Simulation summary

When high quartz (SiO2) (uniaxial strain ε = +0.75% along [1-100]) is calculated with PET-OMAD-S (machine-learned potential), the energy relative to the unstrained structure is 0.303 meV per atom and the applied uniaxial stress (σ > 0 for tension) is 0.926 GPa.